First-principles data

monoclinic MgHgS$_2$ (space group No. 8) was studied in DFT-r2SCAN, where its lattice constant a equals 13.60 Å, its lattice constant b equals 4.114 Å, its lattice constant c equals 7.047 Å, its density equals 4.950 g/cm³, its mean distance to the nearest neighbour equals 2.475 Å and its β of the conventional cell equals 100.3 °.
Mg2RuPt9 (space group P4/mmm) was studied in DFT-r2SCAN, where its lattice constant a equals 3.915 Å and its lattice constant c equals 11.79 Å.
Within DFT-r2SCAN, orthorhombic BaSrGa$_4$O$_8$ (space group No. 44) is found to have a lattice constant a of 8.447 Å, a lattice constant b of 9.283 Å and a lattice constant c of 5.237 Å.
Within DFT-r2SCAN, Ti2B3 (space group Cmcm) is found to have a lattice constant a of 3.238 Å, a lattice constant b of 18.99 Å and a lattice constant c of 3.032 Å.